Calculated properties

Task: estimate the PBEsol result for monoclinic sodium aluminum sulfide NaAlS2 (space group C2/c, No. 15) (using the InAlS2 cell parameters).
Answer: computed direct band gap 2.946 eV

Q: What does HISS give for orthorhombic cadmium bismuth oxide Cd4Bi6O13 (space group Amm2, No. 38)?
A: The computed direct band gap is 3.227 eV.

Q: What does HISS give for monoclinic cadmium tin iodide CdSn2I6 (space group C2/m, No. 12)?
A: The computed direct band gap is 2.764 eV.

Q: What does HSE06 give for monoclinic InLaSeS (space group Pm, No. 6) (using the LaAlSeS cell parameters)?
A: The computed direct band gap is 1.553 eV.